DFT results

* Pt3CaB in P4mm: DFT-PBEsol (remark: without LO-TO splitting) highest zone-center phonon 620 cm-1
* WTiS2Se2 in R3m: rVV10 (remark: without LO-TO splitting) highest zone-center phonon 382 cm-1
* Ga2In2As3Sb in P3m1, +1% biaxial (0001) strain at constant perpendicular cell length: GFN1-xTB (tight binding) (remark: without LO-TO splitting) highest zone-center phonon 240 cm-1
* In3GaAlP5 in Cm, at 4 GPa: DFT-PBEsol (remark: without LO-TO splitting) highest zone-center phonon 449 cm-1
* Ag3ZnPt4La2 in C222, +2% biaxial (100) strain at constant perpendicular cell length: DFT-r2SCAN (remark: without LO-TO splitting) highest zone-center phonon 160 cm-1
* GeSi7C8 in R3m: PET-OMat-S+D3(BJ) (machine-learned potential) (remark: without LO-TO splitting) highest zone-center phonon 926 cm-1
* Cs4Na2Li2TeSe3 in Fmm2, at 6 GPa: DFT-PBEsol (remark: without LO-TO splitting) highest zone-center phonon 355 cm-1
* Ca2SrBaP2O in I4mm: DFT-r2SCAN (remark: without LO-TO splitting) highest zone-center phonon 382 cm-1
* Sc2Sr3O5Te in P4/mmm: DFT-PBEsol (remark: without LO-TO splitting) highest zone-center phonon 741 cm-1
* RuMoNb2 in P4/mmm: PET-OMAD-S (machine-learned potential) (remark: without LO-TO splitting) highest zone-center phonon 239 cm-1
* Y4P3Sb in Cmmm, constrained to the Y4As3Sb lattice: PET-OMat-S (machine-learned potential) (remark: without LO-TO splitting) highest zone-center phonon 266 cm-1
* Pt2S3Te in P3m1, +1.5% (0001) biaxial strain: r2SCAN+D3(BJ) (remark: without LO-TO splitting) highest zone-center phonon 324 cm-1